First-principles data

According to DFT-HSE06, the point defect Zn(Cu) in orthorhombic Cs4Cu2SbBi [No. 38] (1 in every 8 substituted) (remark: doubtful: it includes the strain energy of another functional's geometry) has an energy of substitution of 0.56 eV.
At the DSH level, Ni substituting for Zn (site 1 of 3) in Mg3CdZn4O8 [C2] (1 in 8) shows a calculated max. energy gap near E_F of 4.435 eV, a calculated energy of the lowest unoccupied state relative to the highest occupied state of 4.435 eV, a net magnetic moment of the simulation cell (spin only) of 2 μB and a highest spin moment of any atom of 1.832 μB.
According to HISS, a (010) film of TiPd (~11 Å thick, indexed on the ordered crystal's axes, outermost Pd replaced by Au) has an E_vac − E_F of 4.62 eV.
According to MACE-MPA-0 (machine-learned potential), the (10-10) surface of FeCo4Pt [P6/mmm] (3.5 Å film) has a surface energy per unit area of 2.23 J/m².